Simulation summary

Formula, Case, Method, Remark, N_s↑ − N_s↓ in the atom's PAW sphere [electrons], p spin population ρ_p inside the atom's PAW sphere [electrons], l = 2 spin population in the atom's PAW augmentation sphere [electrons]
amorphous InGaZnO4 of low density (4.75 g/cm³), "In atom (neighbours O at 2.07, 2.08, 2.11, 2.12 and 2.22 Å; nearest metal Zn at 3.12 Å; 2.6 Å from the defect) at interstitial H (charge 0; as H on metal; nearest metals In at 2.3 Å, In at 2.5 Å, In at 2.6 Å, Ga at 2.7 Å and In at 2.8 Å)", LAK on r2SCAN geometries, a learned potential made the glass; the structure isn't a minimum in HSE06; this form is never the stable one in HSE06, -0.004, -0.005, 0.000